DFT results

clean platinum (111) surface, ordered monolayer of the alcohol C8H18O (R-OH → RO* + ½ H2, R = octyl), 3.75 molecules per nm², 1 per cell by rev-vdW-DF2 -> N_gauche in the tails 0 per cell, mean number of adsorbate–substrate bonds 1 per molecule, distance from the adsorbed molecule's O to the surface Pt it is bonded to 2.00 angstrom